1. ferroelectric orthorhombic HfO2, Ta_{Hf} defect, spin state with total moment 0 μB for defect charge +1 and 1 μB for defect charge 0: DD-r2SCAN generalized coordinate change ΔQ, charge states +1/0 1.60 amu^½ Å, largest single-atom relaxation between charge states +1 and 0 0.12 angstrom